NiAuGa4 [P4/mmm] by DFT-r2SCAN => Ni 3d contribution to N(EF) in states per eV per Ni atom 0.32, Au 5d contribution to N(EF) in states per eV per Au atom 0.077, Ga 4s contribution to N(EF) in states per eV per Ga atom 0.055, Ga 4p contribution to N(EF) in states per eV per Ga atom 0.29
L10 PdZn [P4/mmm] by DFT-r2SCAN => Pd 4d contribution to N(EF) in states per eV per Pd atom 0.10, Zn 3d contribution to N(EF) in states per eV per Zn atom 0.006
Sr₂Pt₃Ge₅ [Ibam] by DFT-r2SCAN => Sr 4d contribution to N(EF) in states per eV per Sr atom 0.27, Pt 5d contribution to N(EF) in states per eV per Pt atom 0.23, Ge 4s contribution to N(EF) in states per eV per Ge atom 0.053, Ge 4p contribution to N(EF) in states per eV per Ge atom 0.31
Y₃RuZn₈ [R3m] by DFT-r2SCAN => Y 4d contribution to N(EF) in states per eV per Y atom 0.73, Ru 4d contribution to N(EF) in states per eV per Ru atom 0.69, Zn 3d contribution to N(EF) in states per eV per Zn atom 0.010
La₂Pd₂Ga [P4/mbm] by DFT-r2SCAN => La 5d contribution to N(EF) in states per eV per La atom 0.72, La 4f contribution to N(EF) in states per eV per La atom 0.11, Pd 4d contribution to N(EF) in states per eV per Pd atom 0.13, Ga 4s contribution to N(EF) in states per eV per Ga atom 0.043, Ga 4p contribution to N(EF) in states per eV per Ga atom 0.78
Y4Rh2Ga [R-3m] by DFT-r2SCAN => Y 4d contribution to N(EF) in states per eV per Y atom 0.54, Rh 4d contribution to N(EF) in states per eV per Rh atom 0.28, Ga 4s contribution to N(EF) in states per eV per Ga atom 0.059, Ga 4p contribution to N(EF) in states per eV per Ga atom 0.53
PtAlO₂ [P6₃/mmc] by DFT-r2SCAN => Pt 5d contribution to N(EF) in states per eV per Pt atom 0.42, Al 3p contribution to N(EF) in states per eV per Al atom 0.002, O 2p contribution to N(EF) in states per eV per O atom 0.008
BaRhIrGe₂ [I4̄m2] by DFT-r2SCAN => Ba 5d contribution to N(EF) in states per eV per Ba atom 0.15, Rh 4d contribution to N(EF) in states per eV per Rh atom 0.20, Ir 5d contribution to N(EF) in states per eV per Ir atom 0.19, Ge 4s contribution to N(EF) in states per eV per Ge atom 0.036, Ge 4p contribution to N(EF) in states per eV per Ge atom 0.18
LaSc₄Cu₅ [P4/mmm] by DFT-r2SCAN => La 5d contribution to N(EF) in states per eV per La atom 1.15, La 4f contribution to N(EF) in states per eV per La atom 0.12, Sc 3d contribution to N(EF) in states per eV per Sc atom 0.73, Cu 3d contribution to N(EF) in states per eV per Cu atom 0.097
CrNi2Pd6 [Fmmm] by DFT-r2SCAN => Cr 3d contribution to N(EF) in states per eV per Cr atom 1.24, Ni 3d contribution to N(EF) in states per eV per Ni atom 1.31, Pd 4d contribution to N(EF) in states per eV per Pd atom 0.59
Hf₆PdBi₂ [P6̄2m] by DFT-r2SCAN => Hf 5d contribution to N(EF) in states per eV per Hf atom 0.68, Pd 4d contribution to N(EF) in states per eV per Pd atom 0.17, Bi 6s contribution to N(EF) in states per eV per Bi atom 0.006, Bi 6p contribution to N(EF) in states per eV per Bi atom 0.049
LaAgSbO [P4/nmm] by DFT-r2SCAN => La 5d contribution to N(EF) in states per eV per La atom 0.087, La 4f contribution to N(EF) in states per eV per La atom 0.026, Ag 4d contribution to N(EF) in states per eV per Ag atom 0.11, Sb 5s contribution to N(EF) in states per eV per Sb atom 0.020, Sb 5p contribution to N(EF) in states per eV per Sb atom 0.73, O 2p contribution to N(EF) in states per eV per O atom 0.020
DyCoSi₂ [Cmcm] by DFT-r2SCAN => Dy 5d contribution to N(EF) in states per eV per Dy atom 0.47, Co 3d contribution to N(EF) in states per eV per Co atom 0.68, Si 3p contribution to N(EF) in states per eV per Si atom 0.20
AuBe5-type UPt₅ by DFT-r2SCAN => U 6d contribution to N(EF) in states per eV per U atom 0.19, U 5f contribution to N(EF) in states per eV per U atom 1.70, Pt 5d contribution to N(EF) in states per eV per Pt atom 0.33
Y₅Au₄Ga [P4/mmm] by DFT-r2SCAN => Y 4d contribution to N(EF) in states per eV per Y atom 0.67, Au 5d contribution to N(EF) in states per eV per Au atom 0.079, Ga 4s contribution to N(EF) in states per eV per Ga atom 0.043, Ga 4p contribution to N(EF) in states per eV per Ga atom 0.31
LaPd5P2 [Immm] by DFT-r2SCAN => La 5d contribution to N(EF) in states per eV per La atom 0.43, La 4f contribution to N(EF) in states per eV per La atom 0.083, Pd 4d contribution to N(EF) in states per eV per Pd atom 0.35, P 3p contribution to N(EF) in states per eV per P atom 0.48
Fe₃Pd₆Al [P2₁/m] by DFT-r2SCAN => Fe 3d contribution to N(EF) in states per eV per Fe atom 0.63, Pd 4d contribution to N(EF) in states per eV per Pd atom 0.22, Al 3p contribution to N(EF) in states per eV per Al atom 0.29
ScMgGa₂ [P4/mmm] by DFT-r2SCAN => Sc 3d contribution to N(EF) in states per eV per Sc atom 0.54, Ga 4s contribution to N(EF) in states per eV per Ga atom 0.028, Ga 4p contribution to N(EF) in states per eV per Ga atom 0.19
Mg₃AgSn₂ [P4/mmm] by DFT-r2SCAN => Ag 4d contribution to N(EF) in states per eV per Ag atom 0.035, Sn 5s contribution to N(EF) in states per eV per Sn atom 0.076, Sn 5p contribution to N(EF) in states per eV per Sn atom 0.44
ZrMnSb2 [P-3m1] by DFT-r2SCAN => Zr 4d contribution to N(EF) in states per eV per Zr atom 0.74, Mn 3d contribution to N(EF) in states per eV per Mn atom 0.31, Sb 5s contribution to N(EF) in states per eV per Sb atom 0.012, Sb 5p contribution to N(EF) in states per eV per Sb atom 0.22
ScRu₆Ge₆ [P6/mmm] by DFT-r2SCAN => Sc 3d contribution to N(EF) in states per eV per Sc atom 0.53, Ru 4d contribution to N(EF) in states per eV per Ru atom 0.72, Ge 4s contribution to N(EF) in states per eV per Ge atom 0.025, Ge 4p contribution to N(EF) in states per eV per Ge atom 0.15
Zr₃Zn₄Sn₂ [C2/m] by DFT-r2SCAN => Zr 4d contribution to N(EF) in states per eV per Zr atom 0.45, Zn 3d contribution to N(EF) in states per eV per Zn atom 0.007, Sn 5s contribution to N(EF) in states per eV per Sn atom 0.006, Sn 5p contribution to N(EF) in states per eV per Sn atom 0.048
CmCr2B6 [Immm] by DFT-r2SCAN => Cm-6d N(EF) in states per eV per Cm atom 0.17, Cm-5f N(EF) in states per eV per Cm atom 0.20, Cr 3d contribution to N(EF) in states per eV per Cr atom 0.97, B 2p contribution to N(EF) in states per eV per B atom 0.098
ScFeRuSi₂ [I4̄m2] by DFT-r2SCAN => Sc 3d contribution to N(EF) in states per eV per Sc atom 0.54, Fe 3d contribution to N(EF) in states per eV per Fe atom 1.10, Ru 4d contribution to N(EF) in states per eV per Ru atom 0.59, Si 3p contribution to N(EF) in states per eV per Si atom 0.12